Computed values

| Crystal | Space group | Case | Functional | Result |
|---|---|---|---|---|
| trigonal ZrMoN₂ | P3̄m1 | under uniaxial strain of -1% in the [11̄00] direction | MACE-MPA-0 (machine-learned potential) | E_strain 0.920 meV atom⁻¹; axial stress under uniaxial loading (tensile positive) -2.626 GPa |
| trigonal ordered ZnSe₀.₇₅Te₀.₂₅ | P3m1 | - | Stillinger-Weber (force field) | average volume per atom 24.3 Å³/atom |